First-principles data

* Cu3AgGe2S6 (P1): HSE06 hybrid DFT (remark: doubtful) theoretical E_gap 0.6 eV